Simulation summary

| crystal | symmetry | functional | mean electronic relative permittivity | long-wavelength refractive index (mean over directions) |
|---|---|---|---|---|
| Li2HgSiSe4 | I-42m | r²SCAN | 6.125 | 2.475 |